Calculated properties

crystal  symmetry  case  theory  remark  energy of substitution [eV]
TaMoFe4  F-43m  Mn_Mo defect, 1/4 substitution  mBEEF  doubtful: it includes the strain energy of another functional's geometry  -0.71
Au3Cu2Zn3  P-62m  Pd_Au defect, 1/9 substitution  PET-OMat-S (machine-learned potential)  -  -0.51
tetragonal WO3  P4/ncc  Pd_W defect, 1/8 substitution  AM05  doubtful: it includes the strain energy of another functional's geometry  10.57
Mg2C  Fm-3m  Nb substituting for Mg, 1 in 32  DFT-PBEsol  doubtful  1.42
Ca2MgPt4Al3  P-4m2  Pb_Mg defect, 1/4 substitution  PET-OMAD-S (machine-learned potential)  -  1.23
Ti4AuAsN2  P-6m2  P_As defect, 1/4 substitution  DFT-PBEsol  -  -0.58
ordered Ga0.5Al0.5Bi  R3m  Te_Bi defect (next to 3 Al and 1 Ga), 1/14 substitution  MS2  doubtful: it includes the strain energy of another functional's geometry  -0.49
LaFeCN  P4/nmm  Mn_Fe defect, 1/8 substitution  MACE-MPA-0 (machine-learned potential)  -  0.15
ZrNb2CN2  P-3m1  Ta substituting for Zr, 1 in 4  PET-OMat-S (machine-learned potential)  -  1.79
In2Ga2P3As  Pm  Pb_In defect (site 1 of 4), 1/8 substitution  DFT-HSE06  doubtful: it includes the strain energy of another functional's geometry  1.86
Ti5Pt3Ni2Ge5  C2  P_Ge defect (site 1 of 3), 1/10 substitution  MACE-MPA-0 (machine-learned potential)  -  -0.07
SrLaPd2As2  P-3m1  K_Sr defect, 1/4 substitution  DFT-r2SCAN  -  1.99
PdAu3In  C2/c  Al substituting for In, 1 in 6  SevenNet-l3i5 (machine-learned potential)  -  -0.34
Sb4O5Cl2  P2_1/c  S_Cl defect, 1/8 substitution  DFT-HSE06  -  2.59
Hf5Si3  P63/mcm  Fe substituting for Si, 1 in 12  r2SCAN+rVV10  doubtful: it includes the strain energy of another functional's geometry  2.51
orthorhombic ZnSiN2  -  Sb_Si defect, 1/8 substitution  DFT-r2SCAN  -  6.58